Pt2Cu2Ti [I4/mmm, #139] by rev-vdW-DF2 → formation energy -0.27 eV/atom
AgLaBaS3 [Cmcm, #63] by MACE-MPA-0 (machine-learned potential) → formation energy -1.68 eV/atom
SnCuIn [F-43m, #216] by WC → formation energy -0.04 eV/atom
AlRh4Mg3 [P4/mmm, #123] by HSE06 (remark: doubtful: it includes the strain energy of another functional's geometry) → formation energy -0.83 eV/atom
GaCu2LuS4 [I-4, #82] by PET-OMat-S (machine-learned potential) → formation energy -0.88 eV/atom
Li3Nb4 [P6/mmm, #191] by r2SCAN+rVV10 (remark: doubtful: it includes the strain energy of another functional's geometry) → formation energy 0.45 eV/atom
RuCu2Al4 [I4/mmm] by HSE06 (remark: doubtful: it includes the strain energy of another functional's geometry) → formation energy -0.38 eV/atom
HfZr3Zn2N2 [Cm] by PET-OMat-S (machine-learned potential) → formation energy -1.02 eV/atom